substitutional S on the Ni site of the Σ9(221)[1-10] symmetric tilt grain boundary in CsCl-type NiAl, 1.35 solute atoms per nm² / r2SCAN (remark: not checked against measurements; a lower structure may exist) / segregation energy from the same sort of site in bulk NiAl (negative if bound) (most stable site) -1.28 eV